DFT results

Q: What does WC give for Au4In2Sb (R-3m)?
A: The near-Fermi-level density of states (DOS, window half-width ≈ 0.2 eV) is 0.396 states/eV per atom.

Task: estimate the r2SCAN+SOC result for the tetragonal Sc5RhAu4 (110) surface (P4/mmm, #123) (7.0 Å film).
Answer: near-Fermi-level density of states (DOS, window half-width ≈ 0.2 eV) 0.735 states/eV per atom

Q: What does DFT-LDA give for the trigonal Cu2Al (11-20) surface (P-3m1, #164) (8.2 Å film) (remark: doubtful)?
A: The near-Fermi-level density of states (DOS, window half-width ≈ 0.2 eV) is 0.387 states/eV per atom.

Task: estimate the r2SCAN meta-GGA result for the tetragonal Ta4CoSi (100) surface (I422, #97) (12.2 Å film).
Answer: near-Fermi-level density of states (DOS, window half-width ≈ 0.2 eV) 0.791 states/eV per atom

Q: What does r2SCAN meta-GGA give for the (100) facet of orthorhombic plutonium (Pu) (Fddd, #70) (9.6 Å film)?
A: The near-Fermi-level density of states (DOS, window half-width ≈ 0.2 eV) is 2.624 states/eV per atom.

Task: estimate the r2SCAN+D3(BJ) result for a sheet of Cu2TiTe3 (P21/m) (1 layer).
Answer: near-Fermi-level density of states (DOS, window half-width ≈ 0.2 eV) 0.195 states/eV per atom

Q: What does DFT (PBEsol) give for the tetragonal Sc5CN4 (001) surface (I4/m, #87) (4.5 Å film)?
A: The near-Fermi-level density of states (DOS, window half-width ≈ 0.2 eV) is 0.422 states/eV per atom.

Task: estimate the DFT (PBEsol) result for a slab model of the (110) surface of PtAu3 (about 8 Å thick ({100} on the underlying cubic axes), with Ag for the outermost Au).
Answer: near-Fermi-level density of states (DOS, window half-width ≈ 0.2 eV) 0.419 states/eV per atom

Q: What does v2-sregTM give for the orthorhombic NbW4Mo (110) surface (Amm2, #38) (7.8 Å film)?
A: The near-Fermi-level density of states (DOS, window half-width ≈ 0.2 eV) is 0.810 states/eV per atom.

Q: What does r2SCAN meta-GGA give for the tetragonal Ag4Cu (100) surface (P4/nmm, #129) (7.1 Å film)?
A: The near-Fermi-level density of states (DOS, window half-width ≈ 0.2 eV) is 0.282 states/eV per atom.

Task: estimate the DFT (PBEsol) result for the (11-20) surface of LaTiNi2Ge2 (P-3m1) (4.1 Å film).
Answer: near-Fermi-level density of states (DOS, window half-width ≈ 0.2 eV) 0.991 states/eV per atom

Q: What does DFT (PBEsol) give for the (100) surface of HfGaAl (P4/nmm) (7.7 Å film)?
A: The near-Fermi-level density of states (DOS, window half-width ≈ 0.2 eV) is 0.570 states/eV per atom.

Q: What does DFT-LDA give for the (110) surface of NpTe (Fm-3m) (12.9 Å film) (remark: doubtful)?
A: The near-Fermi-level density of states (DOS, window half-width ≈ 0.2 eV) is 4.823 states/eV per atom and the spin polarisation near the Fermi level is 89.81 %.

Task: estimate the SOGGA result for the rhombohedral Ba2CaAu (11-20) surface (R3m, #160) (8.9 Å film).
Answer: near-Fermi-level density of states (DOS, window half-width ≈ 0.2 eV) 1.170 states/eV per atom

Q: What does vdW-DF3-opt2 give for the rhombohedral Ba2Pd6GaAs (11-20) surface (R-3m, #166) (9.9 Å film)?
A: The near-Fermi-level density of states (DOS, window half-width ≈ 0.2 eV) is 0.604 states/eV per atom.

Q: What does r2SCAN+SOC give for the cubic Ti3In (111) surface (Pm-3m, #221) (4.7 Å film)?
A: The near-Fermi-level density of states (DOS, window half-width ≈ 0.2 eV) is 1.935 states/eV per atom.